Compound & Symmetry & Case & experimental value & Functional & Remark & Surface energy γ [J/m^2] \\
\hline
Pb2SSe & C2/m & (010) surface, 4.2 Å film & - & PET-OMAD-S (machine-learned potential) & - & 0.26 \\
(110) tetragonal Zr$_2$TiN$_3$ surface & I4/mmm, no. 139 & 9.0 Å film & - & r2SCAN & doubtful: it includes the strain energy of another functional's geometry & 1.52 \\
(010) orthorhombic TaFeP surface & Pnma, no. 62 & 7.1 Å film & - & LDA & doubtful & 3.44 \\
(100) orthorhombic TaNbN$_2$ surface & Imm2, no. 44 & 8.8 Å film & - & PBEsol & - & 3.33 \\
(110) orthorhombic MnCoPtNi surface & Pmm2, no. 25 & 4.3 Å film & - & SevenNet-l3i5 (machine-learned potential) & - & 1.53 \\
(11-20) trigonal Si$_2$CGe surface & P3m1, no. 156 & 5.2 Å film & - & PBE & - & 0.55 \\
cubic titanium (Ti) & Fm-3m, no. 225 & (001) face, 12.3 Å film & Ti (phase not stated): mean surface energy = 1.69 J/m² (at melting point) & WC & doubtful: it includes the strain energy of another functional's geometry & 1.79 \\
(11-20) rhombohedral Hf$_2$Ti$_2$CN$_3$ surface & R-3m, no. 166 & 6.3 Å film & - & PBE & - & 2.83 \\
TaAs & P-6m2 & (11-20) surface, 10.1 Å film & - & PBEsol & - & 2.28 \\
orthorhombic cesium oxide (Cs$_2$O) & Pnnm, no. 58 & (001) face, 4.2 Å film & - & PET-MAD-S 1.6 (machine-learned potential) & - & 0.19 \\
(010) monoclinic MgCd$_2$ZnS$_4$ surface & Cm, no. 8 & 8.0 Å film & - & PET-OMAD-S+D3(BJ) (machine-learned potential) & - & 0.65 \\
(100) monoclinic Ni$_2$GeSi surface & P2$_1$, no. 4 & 18.2 Å film & - & MACE-MPA-0 (machine-learned potential) & - & 0.72 \\
cubic magnesium silicide (Mg$_2$Si) & Fm-3m, no. 225 & (111) face, 18.3 Å film & - & RPBE & doubtful: it includes the strain energy of another functional's geometry & 0.54 \\
(100) tetragonal PtNi$_2$ surface & I4/mmm, no. 139 & 6.6 Å film & - & MEAM (force field) & doubtful: the cell's symmetry or starting geometry may have kept it from a lower structure & 1.77 \\
zinc-blende CdSe & F-43m & (110) surface, 10.7 Å film & - & PBEsol & - & 0.35 \\
(110) tetragonal Hf$_3$TiC$_2$N$_2$ surface & P4mm, no. 99 & 9.1 Å film & - & vdW-DF-C09 & doubtful: it includes the strain energy of another functional's geometry & 1.96 \\
(001) orthorhombic MgAg$_2$ surface & Immm, no. 71 & 8.8 Å film & - & LDA & - & 1.41 \\
(10-11) α-alumina surface & - & 9.9 Å film & Al2O3 (R-3c): mean surface energy = 1 J/m² (from equilibrium with liquid nickel, sessile drop) & PBEsol & doubtful: it includes the strain energy of another functional's geometry & 2.36 \\
(11-20) trigonal CdZnO$_2$ surface & P3m1, no. 156 & 3.4 Å film & - & PBE & - & 0.56 \\
(11-20) rhombohedral RbLaO$_2$ surface & R-3m, no. 166 & 3.8 Å film & - & PBE & - & 0.52 \\
(11-20) hexagonal AlCu surface & P-6m2, no. 187 & 11.0 Å film & - & PET-OMAD-S (machine-learned potential) & - & 1.23 \\
(100) monoclinic Zr$_4$TiC$_5$ surface & C2/m, no. 12 & 19.0 Å film & - & PW91 & doubtful: it includes the strain energy of another functional's geometry & 3.67 \\
(001) MnP-type nickel monosilicide surface & - & 5.5 Å film & - & PBE & - & 1.84 \\
(100) tetragonal SrCu$_2$Sb$_2$ surface & P4/nmm, no. 129 & 9.2 Å film & - & PET-OMat-S (machine-learned potential) & - & 0.52 \\
(100) orthorhombic NiPtGeSi surface & Pmn2$_1$, no. 31 & 3.6 Å film & - & PBEsol & - & 1.41 \\
(010) monoclinic Ga$_3$Al$_2$As$_2$Sb$_3$ surface & Cm, no. 8 & 8.4 Å film & - & MACE-MPA-0 (machine-learned potential) & - & 0.47 \\
(110) tetragonal NiCuAl$_2$ surface & P4/mmm, no. 123 & 4.1 Å film & - & PBE & - & 1.28 \\
(10-10) delta-Ni$_2$Al$_3$ surface & - & 7.0 Å film & - & PBE & - & 2.13 \\
(110) orthorhombic HfSnS$_4$ surface & Imma, no. 74 & 5.1 Å film & - & PET-OMAD-S (machine-learned potential) & - & 0.44 \\
(11-20) trigonal InAlSbAs surface & P3m1, no. 156 & 6.6 Å film & - & PBE & - & 0.45 \\
(010) orthorhombic indium monosulfide surface & Pnnm, no. 58 & 21.4 Å film & - & PBEsol & - & 0.78 \\
galena (lead sulfide) & Fm-3m, no. 225 & (001) face, 8.9 Å film & - & MACE-MPA-0 (machine-learned potential) & - & 0.25 \\